DFT results

crystal & space group & theory & atomic volume [Å^3/atom] \\
\hline
Mg2GaGe & P21/m, No. 11 & PET-MAD-S 1.6 (machine-learned potential) & 20 \\
CoPt3Ni2 & C2/m, No. 12 & DFT-r2SCAN & 13 \\
Ni3InAl2 & P4/mmm, No. 123 & PET-OMat-S (machine-learned potential) & 13 \\
Ag6Au2Al & Immm, No. 71 & DFT-HSE06 & 17 \\